At the r2SCAN on r2SCAN+rVV10 geometries level, an O atom (bonded to N) of intact adsorbed NO on (111) surface of iridium with 25% of its fcc hollows occupied by oxygen in a 2×2 superstructure (coverage 0.98 per nm²) shows a Bader charge of O (ground state) of -0.40 e, a Bader charge of O (with the core hole, counting its charge) of -0.41 e and an adsorbate's gain of Bader electrons with the core hole (which overstates the charge transfer) of 1.04.